O vacancy near the o-Hf0.5Zr0.5O2(100)/a-SiO2 interface, depth into orthorhombic Hf0.5Zr0.5O2 from interface 1: 1.8 Å
functional: TASK
remark: one site in one model; one charge is only metastable; the defect moves or rebonds away from this site; the same calculation in HSE06 missed its lab check
thermodynamic transition level (+2/+1) with respect to the valence band maximum of orthorhombic Hf0.5Zr0.5O2: 5.52 eV